Calculated properties

formula & symmetry & system & functional & remark & result \\
\hline
PtLaSbO$_{6}$ & No. 149 & - & r2SCAN meta-GGA & - & lattice parameter a 5.274 angstrom; c-axis lattice parameter 5.214 angstrom \\
6R-TaS$_{2}$ & - & point defect $\mathrm{Rh_{Ta}}$ (site 1 of 2), 1-in-8 replacement & r2SCAN+D3(BJ) & - & density of states within about 0.4 eV of the Fermi energy 0.427 states/eV per atom \\
NiVGe (001) surface & No. 11 & 6.7 Å slab & r2SCAN meta-GGA & - & average nearest-neighbor distance 2.520 angstrom; distance between the top and bottom atomic planes of the slab 5.014 angstrom; min. internuclear distance 2.504 angstrom \\
MnS$_{2}$ & No. 166 & two-dimensional crystal, 2-layer-thick film & DFT-LDA & - & net spin moment 0.81 μB/atom \\
Sc4Ni2ZnGa & R-3m & - & PET-OMat-S (machine-learned potential) & - & elastic tensor component C$_{44}$ 31.37 GPa; Poisson's ratio (Hill) 0.332; longitudinal sound velocity v$_{l}$ (polycrystalline) 5.115 km s⁻¹; aggregate shear-wave velocity V$_{S}$ 2.563 km s⁻¹; Debye temperature Θ$_{D}$ from the average sound velocity 330.6 K \\
AlHf$_{4}$C$_{2}$Sb & No. 187 & point defect $\mathrm{Sn_{Sb}}$, 1-in-4 replacement & mBEEF & - & density of states within about 0.4 eV of the Fermi energy 0.346 states/eV per atom \\
NiSrK$_{2}$N$_{6}$O$_{12}$ & No. 202 & neutral point defect $\mathrm{V_{N}}$, 44-atom supercell & HSE06 hybrid DFT & doubtful: the run may have ended in a false, metastable or unconverged electronic or spin state & calculated widest DOS gap near the Fermi level E$_{F}$ 2.834 eV; calculated E$_{LUMO}$ − E$_{HOMO}$ 2.834 eV; total spin moment m$_{s}$ of the cell 3 μ_B \\
CuIr$_{4}$ & No. 87 & - & DFT (PBEsol) & - & density of states within about 0.4 eV of the Fermi energy 0.932 states/eV per atom \\
Co$_{9}$WTa$_{2}$ (0001) surface & No. 164 & 18.6 Å slab & r2SCAN meta-GGA & - & density of states within about 0.2 eV of the Fermi energy 0.949 states/eV per atom \\
AlGa$_{3}$As$_{3}$Sb & No. 8 & - & DFT (PBEsol) & - & volume 24.2 Å³ per atom \\
ScNaK$_{2}$F$_{6}$ & - & (100)-oriented film, ≈12 Å thick, F → Br substitution at the outermost F sites & HISS & - & calculated band gap E$_{g}$ 5.76 eV \\
RuCs$_{4}$O$_{4}$ (100) surface & No. 87 & 4.3 Å slab & MACE-MPA-0 (machine-learned potential) & not the ground state & E$_{surf}$ 0.21 J/m² \\
Ge3Si2C & P3m1 & (11-20) surface, 3.7 Å film & HSE06 hybrid DFT & - & ionisation energy 5.22 eV \\
Pt$_{2}$IrCr & No. 123 & - & GAM & - & density of states within about 0.4 eV of the Fermi energy 1.153 states/eV per atom; DOS spin polarization near E$_{F}$ 47.88 %; maximum spin magnetic moment on a single atom 2.786 μ_B \\
AuRbI$_{4}$O$_{12}$ & No. 1 & neutral point defect $\mathrm{V_{O}}$ (site 3 of 6), 36 atoms per supercell, pure elements as reference & r2SCAN meta-GGA & - & formation energy E$_{f}$ 1.58 eV \\
HfNb2VO8 & Cmmm & P substituting for O (next to 1 Hf and 2 Nb), 1 in 16 & r2SCAN meta-GGA & - & density of states within about 0.4 eV of the Fermi energy 0.211 states/eV per atom; DOS spin polarization near E$_{F}$ 78.47 %; total spin moment m$_{s}$ of the cell 5 μ_B; maximum spin magnetic moment on a single atom 1.897 μ_B \\